TlAg6F12 (R-3) by r²SCAN -> ratio of bulk to shear moduli (K/G) 5.33, longitudinal speed of sound 3.62 km/s, transverse sound velocity 1.40 km/s, mean acoustic wave velocity 1.59 km/s, T_Debye 191 K, minimum lattice thermal conductivity κ_min 0.58 W/(m·K)
Ba2Al2Bi3 (C2/m) by r2SCAN+rVV10 (remark: metallic, and in good metals electrons carry most of the heat) -> ratio of bulk to shear moduli (K/G) 2.18, longitudinal speed of sound 2.77 km/s, transverse sound velocity 1.48 km/s, mean acoustic wave velocity 1.65 km/s, T_Debye 150 K, minimum lattice thermal conductivity κ_min 0.30 W/(m·K)
K4P2O6·4H2O (No. 9) by r²SCAN -> ratio of bulk to shear moduli (K/G) 2.53, longitudinal speed of sound 4.85 km/s, transverse sound velocity 2.47 km/s, mean acoustic wave velocity 2.77 km/s, T_Debye 359 K, minimum lattice thermal conductivity κ_min 1.0 W/(m·K)
CaLa3Zn4 (No. 123) by r²SCAN (remark: metallic, and in good metals electrons carry most of the heat) -> ratio of bulk to shear moduli (K/G) 1.70, longitudinal speed of sound 3.79 km/s, transverse sound velocity 2.18 km/s, mean acoustic wave velocity 2.42 km/s, T_Debye 243 K, minimum lattice thermal conductivity κ_min 0.52 W/(m·K)
Hf2TiAuN (No. 123) by r²SCAN (remark: metallic, and in good metals electrons carry most of the heat) -> ratio of bulk to shear moduli (K/G) 1.86, longitudinal speed of sound 4.99 km/s, transverse sound velocity 2.79 km/s, mean acoustic wave velocity 3.11 km/s, T_Debye 368 K, minimum lattice thermal conductivity κ_min 0.93 W/(m·K)
CaAg3 (No. 166) by r²SCAN (remark: metallic, and in good metals electrons carry most of the heat) -> ratio of bulk to shear moduli (K/G) 2.96, longitudinal speed of sound 3.75 km/s, transverse sound velocity 1.81 km/s, mean acoustic wave velocity 2.03 km/s, T_Debye 219 K, minimum lattice thermal conductivity κ_min 0.53 W/(m·K)
Ca2AuIn3 (Pmm2) by r²SCAN (remark: metallic, and in good metals electrons carry most of the heat) -> ratio of bulk to shear moduli (K/G) 1.56, longitudinal speed of sound 3.66 km/s, transverse sound velocity 2.15 km/s, mean acoustic wave velocity 2.38 km/s, T_Debye 241 K, minimum lattice thermal conductivity κ_min 0.51 W/(m·K)
YIr2PdB (No. 123) by r²SCAN (remark: metallic, and in good metals electrons carry most of the heat) -> ratio of bulk to shear moduli (K/G) 2.58, longitudinal speed of sound 4.90 km/s, transverse sound velocity 2.47 km/s, mean acoustic wave velocity 2.77 km/s, T_Debye 334 K, minimum lattice thermal conductivity κ_min 0.90 W/(m·K)
BaYAuS3 (No. 63) by r²SCAN -> ratio of bulk to shear moduli (K/G) 1.90, longitudinal speed of sound 3.96 km/s, transverse sound velocity 2.20 km/s, mean acoustic wave velocity 2.45 km/s, T_Debye 252 K, minimum lattice thermal conductivity κ_min 0.56 W/(m·K)
YPd2Zn2 (P21/m) by r²SCAN (remark: metallic, and in good metals electrons carry most of the heat) -> ratio of bulk to shear moduli (K/G) 4.52, longitudinal speed of sound 3.87 km/s, transverse sound velocity 1.60 km/s, mean acoustic wave velocity 1.81 km/s, T_Debye 207 K, minimum lattice thermal conductivity κ_min 0.58 W/(m·K)
Zn2Ti3O8 (P4332) by r²SCAN -> ratio of bulk to shear moduli (K/G) 2.53, longitudinal speed of sound 6.86 km/s, transverse sound velocity 3.49 km/s, mean acoustic wave velocity 3.91 km/s, T_Debye 519 K, minimum lattice thermal conductivity κ_min 1.5 W/(m·K)
Zr3IrCu2Al3 (No. 189) by r²SCAN (remark: metallic, and in good metals electrons carry most of the heat) -> ratio of bulk to shear moduli (K/G) 1.99, longitudinal speed of sound 5.68 km/s, transverse sound velocity 3.12 km/s, mean acoustic wave velocity 3.48 km/s, T_Debye 404 K, minimum lattice thermal conductivity κ_min 1.0 W/(m·K)